DFT results

HISS gives V_N defect in the interface region of Al<sub>2</sub>O<sub>3</sub> on GaN(0001) (in GaN, 1.5 Å from interface 1 (GaN (0001), Ga face, against Al<sub>2</sub>O<sub>3</sub>), 4 Ga neighbours) (remark: one site in one model; a metastable level in HSE06; the defect moves or rebonds away from this site; includes a wider rearrangement of the stack; the same calculation in HSE06 missed its lab check) an ε(+2/+1) − E<sub>VBM</sub>, GaN of 1.23 eV.

HISS predicts that a vacant O site near the interface of SiO<sub>2</sub> on both polar faces of GaN (1.8 Å into the amorphous SiO2 from interface 2, the N face, (000-1), of GaN against SiO2, at a site bonded to 1 Ga + 1 Si) (remark: one site in one model; the defect moves or rebonds away from this site; not converged with the cell's size; the same calculation in HSE06 missed its lab check) has an ε(+2/0) − E<sub>VBM</sub>, GaN of 2.34 eV.

TASK predicts that a vacant N site near the interface of Si<sub>3</sub>N<sub>4</sub> on both polar faces of GaN (N-face (000-1) GaN/a-Si<sub>3</sub>N<sub>4</sub> interface 2, site 5.3 Å into the Si<sub>3</sub>N<sub>4</sub>, bonded to 3 Si) (remark: one site in one model; includes a wider rearrangement of the stack; the defect moves or rebonds away from this site; not converged with the cell's size; the same calculation in HSE06 missed its lab check) has an ε(+3/+1) − E<sub>VBM</sub>, GaN of 1.27 eV.